Computed values

According to B2GP-PLYP-D3(BJ)//ωB97X-D3(BJ), the gas-phase dissociative electron attachment e⁻ + PtCpMe3 → PtCpMe2 + CH3⁻ (remark: not checked against measurements) has a thermochemical threshold at 0 K of 2.36 eV.
At the PBEsol on r2SCAN+rVV10 geometries level, the TiN/o-Hf0.5Zr0.5O2/TiN stack in short circuit ((001)-oriented Pca2_1 film, N-terminated (111) electrodes) (8-cation-layer single-domain film, chemically ordered alloy, rock-salt TiN electrodes strained to match it, abrupt interfaces, polarization relative to cubic fluorite, H-enriched top interface (1/2 atom added per outermost cation), polarized toward the bottom electrode) (remark: the same calculation in HSE06 missed its lab check; an electrode reconstructed) shows a Φ_n (P pointing away from the interface) of 1.78 eV, an electron SBH at the interface on the head side of the polarization vector of 3.93 eV, a hole Schottky barrier height with polarization pointing away from the interface of 2.33 eV and a p-type SBH (polarization into the interface) of 0.17 eV.
According to DD-r2SCAN + one-dimensional multiphonon theory with HSE06 coupling, C incorporated on the O sublattice (C_O) in zincite (ZnO) (N↑ − N↓ equivalent to 0 μB at q = +4 and 1 μB at q = +3) (remark: the same atoms are lower as another defect; one charge is never the lowest (negative U); an unsure charge correction; from an extrapolated curve; near or past the s-wave limit, so it only shows fast capture; such values missed their lab check badly, and real capture can be far faster) has a direct non-radiative multiphonon capture cross-section for electrons at 300 K, defect initially in charge state +4 of 1.8e-12 cm².
According to DFT (r2SCAN), the Zr–Li complex (Zr_Ga–Li_Ga) in β-Ga2O3 in C2/m (ground-state configuration in each charge state) (remark: not checked against measurements) has a lowest principal value of the force dipole tensor at defect charge q = -1, Fermi level at the top of the valence band (positive when it dilates the crystal) of 11.4 eV, an intermediate principal value of the force dipole tensor (elastic dipole, positive for dilation of the crystal) in the -1 charge state, E_F at the valence band top of 12.1 eV and a most positive principal value of the elastic dipole tensor for charge state -1, Fermi level pinned at the VBM (positive for an expansive defect) of 13.5 eV.
At the rev-vdW-DF2//r2SCAN+rVV10 level, the removal of one surface atom as Ru(g) on initially bare Ru(10-10), after adsorbing 4.4 I per nm² (0.92 nm² cell) (remark: not checked against measurements; an upper bound; r2SCAN+rVV10's magnetism here may be an artefact) shows a lowest removal energy found among the sites, with any ligands supplied by the surface of 8.33 eV.
According to RPBE ΔSCF on r2SCAN+rVV10 geometries, a C atom (bonded to 3 H and O; one of 4 alike) of intact adsorbed Si(OMe)4 on bare Cu(111) (coverage 1.14 per nm²) (remark: its lab check passed, but had no case like this; the hole is probably overscreened in this small cell) has a C 1s BE (vs. E_F, one-point calibration to experiment) of 286.95 eV.
According to rev-vdW-DF2//r2SCAN+rVV10, the reaction O-SnI3* + H2O → O-SnI2(OH)* + HI (co-reactant's ligand exchange; following O-H* + SnI4 → O-SnI3* + HI; the grafted Sn is bonded to one O of the surface) on (101)-oriented alpha-cristobalite SiO2 with a silanol number of 4.9 OH/nm2 (all single silanols) (periodic cell with a 1.63 nm² cross section) (remark: r2SCAN+rVV10 missed its lab check on barriers; the saddle may be that of another motion) has an activation energy from the adsorbed state of 1.06 eV, a TS energy relative to isolated reactants of 0.36 eV, an E_a,rev from an intermediate of 0.22 eV and an overall energy barrier including desorption (largest rise from any state to a subsequent one) of 1.36 eV.
According to PBEsol on r2SCAN geometries, a knocked-on gallium atom in GaP in F-43m (PKA bonded to 4 P, 144-atom supercell, T = 0 K, recoil about 3° off [111] and 3° from the direction to a bonded neighbor, impact parameter 0.1 Å with the P atom 2.4 Å ahead, single trajectory at a PKA energy of 14.3 eV) (remark: not checked against measurements) has a highest potential energy of any trajectory frame, referenced to the ideal crystal of 10.80 eV.